Simulation summary

Calculations on Fe53P (R32, rhombohedral) with r2SCAN yield a density of 7.55 g/cm³, an energy relative to competing phases of 142 meV/atom, a cohesive energy per atom of 4.52 eV per atom and a DOS at E_F of 0.53 per eV per atom.
With r2SCAN+rVV10, we obtain for Cu2HgSiTe3S (Cm) a density of 6.33 g/cm³, an energy relative to competing phases of 46 meV/atom and a cohesive energy per atom of 3.23 eV per atom.
Calculations on ZnScGaO4 (P21/m, monoclinic) with r2SCAN yield a density of 5.08 g/cm³, an energy relative to competing phases of 31 meV/atom and a cohesive energy per atom of 5.40 eV per atom.
With r2SCAN+rVV10, we obtain for Cs2Sr3Cl8 (P-1, triclinic) (nonmagnetic calculation) a density of 2.87 g/cm³ and a cohesive energy per atom of 4.06 eV per atom.
With r2SCAN+rVV10, we obtain for LiZr2Te4 (P2/m) a density of 6.00 g/cm³, an energy relative to competing phases of -9 meV/atom, a cohesive energy per atom of 4.48 eV per atom and a DOS at E_F of 0.38 per eV per atom.
Calculations on RbAg5Se3 (P4/nbm) with r2SCAN yield a density of 6.94 g/cm³, an energy relative to competing phases of 7 meV/atom, a cohesive energy per atom of 2.91 eV per atom and a DOS at E_F of 0.06 per eV per atom.
With HSE06, we obtain for La24Al7RhO48 (Cm, monoclinic) a density of 5.86 g/cm³ and an energy relative to competing phases of 45 meV/atom.
With r2SCAN, we obtain for Sr2CuGa3 (Fmmm, orthorhombic) a density of 5.02 g/cm³, an energy relative to competing phases of 48 meV/atom, a cohesive energy per atom of 3.10 eV per atom and a DOS at E_F of 0.40 per eV per atom.